Computed values

monoclinic Ba2SbSnP (P2_1/m), (0 1 0) slab, 6.9-Å-thick slab / HSE06 / CBM depth below vacuum 2.42 eV
cubic potassium sodium phosphide (KNa2P) (Fm-3m) / PET-OMat-S (machine-learned potential) / Hill-averaged shear modulus GH 11.65 GPa / Young's modulus E in the Hill approximation 29.69 GPa / stiffness matrix element C11 36.15 GPa / stiffness matrix element C12 14.86 GPa / stiffness matrix element C44 12.37 GPa / Poisson's ratio (Hill) 0.275
orthorhombic zirconium palladium germanide (ZrPd3Ge2) (Pmc2_1) / optB88-vdW / D(E) averaged from about 0.4 eV below to about 0.4 eV above EF 0.570 states/eV per atom
Sc4Pt2Zn (R-3m), Ti substituting for Sc (11-fold site), 1 in 16 / r²SCAN+SOC / ΔE_sub 0.97 eV
trigonal Mg-Ag-In compound Mg2Ag3In (P-3m1), (11-20) slab, 7.0-Å-thick slab / HSE06 / calculated band gap 0.00 eV
CdGePAs (Cc), (010) surface, 12.4 Å film / HSE06 / calculated band gap 1.41 eV
rhombohedral U2SO3Cl4 (R3m) / r²SCAN+D3(BJ) / E_f -2.23 eV atom⁻¹
monoclinic Au2NaKCs2As2 (Pm) / PBEsol / calculated band gap 1.00 eV
tetragonal CoScBN (P4/nmm), (1 0 0) slab, 8.2-Å-thick slab / LDA / work function φ 4.24 eV
tetragonal Zr-Fe-Rh compound Zr5Fe4Rh (P4/mmm), (1 0 1) slab, 6.2-Å-thick slab / r2SCAN / net magnetic moment μ 0.48 μ_B/atom
monoclinic Zn3CdS2Se2 (Cm), Cu_Cd, 1 out of 4 / HSE06 (remark: doubtful: a missing or small moment may come from starting with too little spin, or none) / calculated energy gap between occupied and unoccupied states 0.000 eV
monoclinic NiCo2Se4 (C2/m), (001) surface, 15.8 Å film / PBEsol / D(E) averaged from about 0.2 eV below to about 0.2 eV above EF 0.871 states/eV per atom
tetragonal Y-Co-Ni-Ga compound Y2CoNi3Ga4 (P-4m2), neutral V_Ni (4-fold site), 30-atom cell, μi = μi(pure element) / HSE06 (remark: doubtful: it includes the strain energy of another functional's geometry) / energy of formation 1.10 eV
orthorhombic Ti-Cr-Mn compound Ti6CrMn5 (Cmmm) / PET-OMat-S (machine-learned potential) / atomic volume 13.5 Å³ per atom
trigonal PtTlAsO6 (P312), (11-20) slab, 10.2-Å-thick slab / LDA / calculated band gap 0.16 eV
monoclinic CoC4N2H8O4 (C2/m) / HSE06+D3 (remark: doubtful: two programs disagree under rVV10) / calculated band gap 3.72 eV